Simulation summary

At the r2SCAN shifted to the HSE06 gap level, NaLiMgGe [F-43m] shows a refractive index in the long-wavelength limit of 3.82, an ε∞ of 14.6, an optical constant n at 589 nm of 5.27, a photon energy hν at the 1 per micron onset of direct absorption of 1.12 eV, a calculated blueshift of the absorption onset from the bandgap of 0.84 eV and a photon energy hν at the 10 per micron onset of direct absorption of 1.81 eV.
At the r2SCAN+rVV10 shifted to the HSE06 gap level, K2GeAs2 [Ibam] shows a refractive index in the long-wavelength limit of 2.55, an ε∞ of 6.52, an optical constant n at 589 nm of 2.99, a zero-frequency electronic birefringence Δn(0) of 0.439, a refractive-index anisotropy at 589 nm of 0.471 and a photon energy hν at the 1 per micron onset of direct absorption of 1.88 eV.
According to r2SCAN+U+rVV10 shifted to the HSE06 gap, KTlFe2Br8 [P-1] has a refractive index in the long-wavelength limit of 1.91, an ε∞ of 3.64, an optical constant n at 589 nm of 2.03, a zero-frequency electronic birefringence Δn(0) of 0.066, a refractive-index anisotropy at 589 nm of 0.082 and a Vd of 8.0.
According to r2SCAN shifted to the HSE06 gap, Pd₃As₂O₈ [P1̄, No. 2] has a refractive index in the long-wavelength limit of 2.09, an ε∞ of 4.38, an optical constant n at 589 nm of 2.21, a zero-frequency electronic birefringence Δn(0) of 0.310, a refractive-index anisotropy at 589 nm of 0.386 and a photon energy hν at the 1 per micron onset of direct absorption of 2.61 eV.
According to r2SCAN shifted to the HSE06 gap, Na2Pb(SeO4)2 [R-3m] has a refractive index in the long-wavelength limit of 1.81, an ε∞ of 3.28, an optical constant n at 589 nm of 1.84, a zero-frequency electronic birefringence Δn(0) of 0.001, a refractive-index anisotropy at 589 nm of 0.001 and a Vd of 39.
At the r2SCAN+rVV10 shifted to the HSE06 gap level, K2PdBr2Cl2 [Cmmm] shows a refractive index in the long-wavelength limit of 1.81, an ε∞ of 3.26, an optical constant n at 589 nm of 1.86, a zero-frequency electronic birefringence Δn(0) of 0.289, a refractive-index anisotropy at 589 nm of 0.355 and a photon energy hν at the 1 per micron onset of direct absorption of 3.59 eV.
According to r2SCAN+rVV10 shifted to the HSE06 gap, ZnHgTe₂ [Pmn2₁, No. 31] has a refractive index in the long-wavelength limit of 3.02, an ε∞ of 9.14, an optical constant n at 589 nm of 3.35, a zero-frequency electronic birefringence Δn(0) of 0.076, a refractive-index anisotropy at 589 nm of 0.121 and a photon energy hν at the 1 per micron onset of direct absorption of 1.10 eV.
According to r2SCAN shifted to the HSE06 gap, V₄MnS₈ [P6₃/mmc, No. 194] has a refractive index in the long-wavelength limit of 4.00, an ε∞ of 16.0, an optical constant n at 589 nm of 3.80, a zero-frequency electronic birefringence Δn(0) of 0.837, a refractive-index anisotropy at 589 nm of 0.677 and a photon energy hν at the 1 per micron onset of direct absorption of 1.04 eV.
According to r2SCAN shifted to the HSE06 gap, IrSrNa₂O₄ [I4̄m2, No. 119] has a refractive index in the long-wavelength limit of 2.06, an ε∞ of 4.23, an optical constant n at 589 nm of 2.20, a zero-frequency electronic birefringence Δn(0) of 0.403, a refractive-index anisotropy at 589 nm of 0.534 and a photon energy hν at the 1 per micron onset of direct absorption of 2.50 eV.
According to r2SCAN+rVV10 shifted to the HSE06 gap, PdK₂Cl₄ [P4/mmm, No. 123] has a refractive index in the long-wavelength limit of 1.73, an ε∞ of 2.99, an optical constant n at 589 nm of 1.77, a zero-frequency electronic birefringence Δn(0) of 0.199, a refractive-index anisotropy at 589 nm of 0.229 and a Vd of 26. As measured, PdK2Cl4 (P4/mmm) has a refractive index of 1.71 (at 589 nm, in the basal plane).
According to r2SCAN+rVV10 shifted to the HSE06 gap, C₁₅H₁₆N₂O₅S [P1̄, No. 2] has a refractive index in the long-wavelength limit of 1.73, an ε∞ of 2.98, an optical constant n at 589 nm of 1.76, a zero-frequency electronic birefringence Δn(0) of 0.203, a refractive-index anisotropy at 589 nm of 0.224 and a Vd of 25.
At the r2SCAN shifted to the HSE06 gap level, AlNaB₁₄ [Imma, No. 74] shows a refractive index in the long-wavelength limit of 2.81, an ε∞ of 7.92, an optical constant n at 589 nm of 2.96, a zero-frequency electronic birefringence Δn(0) of 0.044, a refractive-index anisotropy at 589 nm of 0.063 and a photon energy hν at the 1 per micron onset of direct absorption of 3.14 eV.
According to r2SCAN+rVV10 shifted to the HSE06 gap, C₇H₁₀F₆O₃ [P2₁, No. 4] has a refractive index in the long-wavelength limit of 1.48, an ε∞ of 2.18, an optical constant n at 589 nm of 1.49, a zero-frequency electronic birefringence Δn(0) of 0.007, a refractive-index anisotropy at 589 nm of 0.007 and a Vd of 94.
At the r2SCAN shifted to the HSE06 gap level, LuFrF₄ [C2/c, No. 15] shows a refractive index in the long-wavelength limit of 1.47, an ε∞ of 2.17, an optical constant n at 589 nm of 1.48, a zero-frequency electronic birefringence Δn(0) of 0.021, a refractive-index anisotropy at 589 nm of 0.022 and a Vd of 89.
At the r2SCAN shifted to the HSE06 gap level, Fe₃Sr₂O₃S₂ [Pbam, No. 55] shows a refractive index in the long-wavelength limit of 2.30, an ε∞ of 5.28, an optical constant n at 589 nm of 2.41, a zero-frequency electronic birefringence Δn(0) of 0.026, a refractive-index anisotropy at 589 nm of 0.058 and a Vd of 13.
At the r2SCAN+rVV10 shifted to the HSE06 gap level, CsAuThSe3 [Cmcm] shows a refractive index in the long-wavelength limit of 2.53, an ε∞ of 6.38, an optical constant n at 589 nm of 2.75, a zero-frequency electronic birefringence Δn(0) of 0.217, a refractive-index anisotropy at 589 nm of 0.288 and a photon energy hν at the 1 per micron onset of direct absorption of 2.69 eV.
According to r2SCAN shifted to the HSE06 gap, AcPr₂K₃O₆ [C2/m, No. 12] has a refractive index in the long-wavelength limit of 1.84, an ε∞ of 3.38, an optical constant n at 589 nm of 1.87, a zero-frequency electronic birefringence Δn(0) of 0.088, a refractive-index anisotropy at 589 nm of 0.096 and a Vd of 36.
At the r2SCAN shifted to the HSE06 gap level, SrAl3AmO7 [Cmm2] shows a refractive index in the long-wavelength limit of 1.69, an ε∞ of 2.87, an optical constant n at 589 nm of 1.71, a zero-frequency electronic birefringence Δn(0) of 0.031, a refractive-index anisotropy at 589 nm of 0.033 and a Vd of 62.
According to r2SCAN+rVV10 shifted to the HSE06 gap, GdSeAt [Pmmn, No. 59] has a refractive index in the long-wavelength limit of 2.35, an ε∞ of 5.51, an optical constant n at 589 nm of 2.52, a zero-frequency electronic birefringence Δn(0) of 0.109, a refractive-index anisotropy at 589 nm of 0.150 and a Vd of 9.3.
At the r2SCAN+rVV10 shifted to the HSE06 gap level, Bi₄SiTe₇ [P3̄m1, No. 164] shows a refractive index in the long-wavelength limit of 5.44, an ε∞ of 29.6, an optical constant n at 589 nm of 6.12, a zero-frequency electronic birefringence Δn(0) of 0.252, a refractive-index anisotropy at 589 nm of 0.160 and a photon energy hν at the 1 per micron onset of direct absorption of 1.03 eV.
According to r2SCAN shifted to the HSE06 gap, W₂AlNaO₈ [C2/c, No. 15] has a refractive index in the long-wavelength limit of 1.84, an ε∞ of 3.37, an optical constant n at 589 nm of 1.87, a zero-frequency electronic birefringence Δn(0) of 0.041, a refractive-index anisotropy at 589 nm of 0.043 and a Vd of 39. In experiments on W2AlNaO8 (orthorhombic), the refractive index is 1.658 (at 589 nm, least principal value).
At the r2SCAN shifted to the HSE06 gap level, YBaLiS₃ [Cmcm, No. 63] shows a refractive index in the long-wavelength limit of 2.24, an ε∞ of 5.02, an optical constant n at 589 nm of 2.34, a zero-frequency electronic birefringence Δn(0) of 0.051, a refractive-index anisotropy at 589 nm of 0.065 and a Vd of 16.
According to r2SCAN+rVV10 shifted to the HSE06 gap, Ge₄SiS₆ [Cc, No. 9] has a refractive index in the long-wavelength limit of 2.78, an ε∞ of 7.71, an optical constant n at 589 nm of 3.14, a zero-frequency electronic birefringence Δn(0) of 0.136, a refractive-index anisotropy at 589 nm of 0.146 and a photon energy hν at the 1 per micron onset of direct absorption of 2.37 eV.
According to r2SCAN shifted to the HSE06 gap, ZnS [P6₃mc, No. 186] has a refractive index in the long-wavelength limit of 2.28, an ε∞ of 5.21, an optical constant n at 589 nm of 2.37, a zero-frequency electronic birefringence Δn(0) of 0.002, a refractive-index anisotropy at 589 nm of 0.002 and a Vd of 20. In experiments on ZnS (cubic), the refractive index is 2.368 (wavelength not clearly stated). In experiments on ZnS (phase not stated), the electronic permittivity is 5.13 (single crystal, square of refractive index extrapolated to long wavelength, prism refraction). In experiments on ZnS (wurtzite, P63mc), the size of the birefringence is 0.02.
At the r2SCAN+U shifted to the HSE06 gap level, Y2NiMnO6 [P21/c] shows a refractive index in the long-wavelength limit of 2.28, an ε∞ of 5.21, an optical constant n at 589 nm of 2.41, a zero-frequency electronic birefringence Δn(0) of 0.046, a refractive-index anisotropy at 589 nm of 0.059 and a Vd of 12.
According to r2SCAN shifted to the HSE06 gap, Cs2RbHg3F12 [C2] has a refractive index in the long-wavelength limit of 2.15, an ε∞ of 4.61, an optical constant n at 589 nm of 1.17, a zero-frequency electronic birefringence Δn(0) of 0.611, a refractive-index anisotropy at 589 nm of 1.033 and a photon energy hν at the 1 per micron onset of direct absorption of 1.30 eV.
At the r2SCAN shifted to the HSE06 gap level, PtSrTeO₆ [P312, No. 149] shows a refractive index in the long-wavelength limit of 2.00, an ε∞ of 4.01, an optical constant n at 589 nm of 2.05, a zero-frequency electronic birefringence Δn(0) of 0.166, a refractive-index anisotropy at 589 nm of 0.189 and a Vd of 27.
At the r2SCAN shifted to the HSE06 gap level, HgMg₃S₄ [P4̄3m, No. 215] shows a refractive index in the long-wavelength limit of 2.14, an ε∞ of 4.60, an optical constant n at 589 nm of 2.26, a Vd of 12, a photon energy hν at the 1 per micron onset of direct absorption of 2.99 eV and a calculated blueshift of the absorption onset from the bandgap of 0.01 eV.
At the r2SCAN shifted to the HSE06 gap level, KNbO₈P₂ [P2₁/c, No. 14] shows a refractive index in the long-wavelength limit of 1.66, an ε∞ of 2.77, an optical constant n at 589 nm of 1.69, a zero-frequency electronic birefringence Δn(0) of 0.052, a refractive-index anisotropy at 589 nm of 0.053 and a Vd of 41.
According to r2SCAN+rVV10 shifted to the HSE06 gap, NbCuK₂S₄ [Fddd, No. 70] has a refractive index in the long-wavelength limit of 2.22, an ε∞ of 4.94, an optical constant n at 589 nm of 2.37, a zero-frequency electronic birefringence Δn(0) of 0.232, a refractive-index anisotropy at 589 nm of 0.292 and a Vd of 10.
At the r2SCAN+U shifted to the HSE06 gap level, CrNa₆Cl₈ [I4/mmm, No. 139] shows a refractive index in the long-wavelength limit of 1.58, an ε∞ of 2.49, an optical constant n at 589 nm of 1.60, a zero-frequency electronic birefringence Δn(0) of 0.015, a refractive-index anisotropy at 589 nm of 0.015 and a Vd of 46.
At the r2SCAN+rVV10 shifted to the HSE06 gap level, CuS₂O₈ [C2/m, No. 12] shows a refractive index in the long-wavelength limit of 3.36, an ε∞ of 11.3, a zero-frequency electronic birefringence Δn(0) of 2.929, a refractive-index anisotropy at 589 nm of 4.593, a photon energy hν at the 1 per micron onset of direct absorption of 0.70 eV and a calculated blueshift of the absorption onset from the bandgap of 0.01 eV.